[ωB97X-D3(BJ)] transition state of the gas-phase abstraction Ni(tmeda)Cl2 + Cl → Ni(CH3N(CH2)CH2CH2N(CH3)CH3)Cl2 + HCl, doublet path; tmeda: tetramethylethylenediamine (remark: spin-contaminated): length of the breaking C–H bond = 1.39 Å, Mayer bond order for the C-H bond being cleaved = 0.42, Cl-H distance (forming bond) = 1.46 Å, BO_Mayer(Cl–H) of the forming bond = 0.60
[ωB97X-D3(BJ)] transition state of the gas-phase abstraction Cu(P(CH3)3)(acac) + Cl → Cu(P(CH2)(CH3)2)(acac) + HCl, doublet path; acac: acetylacetonate: length of the breaking C–H bond = 1.39 Å, Mayer bond order for the C-H bond being cleaved = 0.43, Cl-H distance (forming bond) = 1.51 Å, BO_Mayer(Cl–H) of the forming bond = 0.58
[ωB97X-D3(BJ)] the product complex of the gas-phase abstraction Pt(MeCp)(CH3)3 + O → Pt(cyclo[C(CH2)CHCHCHCH])(CH3)3 + OH, triplet: scissile C–H bond distance = 3.29 Å, Mayer bond order of the C–H bond broken in the reaction = 0.00, r(O–H) for the bond made in the reaction = 0.98 Å, bond order (Mayer) of the O–H bond formed on going from reactants to products = 0.95
[ωB97X-D3(BJ)] post-reactive complex in the gas-phase abstraction reaction of Ga(C2H5)3 with NH2 to give Ga(CH3CH)(C2H5)2 and NH3, spin-1/2 state: scissile C–H bond distance = 3.24 Å, Mayer bond order of the C–H bond broken in the reaction = 0.00, r(N–H) for the bond made in the reaction = 1.01 Å, bond order (Mayer) of the N–H bond formed on going from reactants to products = 0.97
[ωB97X-D3(BJ)] product complex of the gas-phase abstraction Si(CH3)3(N(CH3)2) + O → Si(CH3)3(N(CH2)(CH3)) + OH, S = 1: scissile C–H bond distance = 1.99 Å, Mayer bond order of the C–H bond broken in the reaction = 0.18, r(O–H) for the bond made in the reaction = 1.00 Å, bond order (Mayer) of the O–H bond formed on going from reactants to products = 0.90
[ωB97X-D3(BJ)] the transition state of the gas-phase abstraction Cu(hfac)(vtms) + OH → Cu(Si(CH2)(CH3)2(CHCH2))(hfac) + H2O, doublet path; hfac: hexafluoroacetylacetonate, vtms: vinyltrimethylsilane, SiC5H12: length of the breaking C–H bond = 1.38 Å, Mayer bond order for the C-H bond being cleaved = 0.43, O-H distance (forming bond) = 1.28 Å, BO_Mayer(O–H) of the forming bond = 0.39